HfLa$_2$CaP$_4$ in P2/m by DFT (r2SCAN) -> ε$_2$ at 0.5 eV excluding the intraband (Drude) term 5.3, ε$_2$ at 0.75 eV excluding the intraband (Drude) term 9.9, ε$_2$ at 1 eV excluding the intraband (Drude) term 12, ε$_2$ at 1.25 eV excluding the intraband (Drude) term 11, ε$_2$ at 1.5 eV excluding the intraband (Drude) term 11, ε$_2$ at 2 eV excluding the intraband (Drude) term 10
Cr$_2$PtTe$_6$ in P$\bar{3}$1m by r2SCAN+rVV10 -> resistivity × MFP, worst axis 55.1 ×10⁻¹⁶ Ω m²
Zn$_2$TeF$_8$ in C2/m by DFT (r2SCAN) -> formation energy -2.30 eV per atom
Zn$_3$PdSr in Cmcm by DFT (r2SCAN) -> optical reflectivity R at 450 nm 70 %, optical reflectivity R at 550 nm 76 %, optical reflectivity R at 633 nm 77 %, optical reflectivity R at 650 nm 77 %
InK$_2$CsBr$_6$ in R3 by r2SCAN+rVV10 -> 5p-projected electron count per Cs site in the occupied bands 6.0, mean energy of the filled cesium 5p states measured from the valence band edge -6.50 eV, 3p-projected electron count per K site in the occupied bands 6.0, mean energy of the filled potassium 3p states measured from the valence band edge -11.72 eV, 5s-projected electron count per In site in the occupied bands 0.9, mean energy of the filled indium 5s states measured from the valence band edge -5.09 eV
K2Na2ThSe4 in C2/m by r2SCAN+rVV10 -> distance to the convex hull 56 meV atom⁻¹, cohesive energy 3.96 eV per atom, crystal density 3.76 g/cm3, formation energy per atom including spin-orbit coupling -1.596 eV per atom
CaAsSe3 in P1 by r2SCAN+rVV10 -> ⟨V$_{Bader}$⟩(Ca) 14.9 Å3, ⟨V$_{Bader}$⟩(As) 21.7 Å3, ⟨V$_{Bader}$⟩(Se) 31.6 Å3
Pb$_6$MoO$_{12}$B$_2$ in Cmcm by r2SCAN+rVV10 shifted to the HSE06 gap -> absorption threshold for vertical transitions at α = 1 μm⁻¹ 3.56 eV, calculated onset energy in excess of the band gap E$_g$ 0.56 eV, absorption threshold for vertical transitions at α = 10 μm⁻¹ 3.97 eV, optical absorption coefficient for vertical transitions at a wavelength of 589 nm 0.00 per μm, maximum theoretical PV efficiency for a 0.5-micrometer-thick absorber (direct absorption only) 0.9 %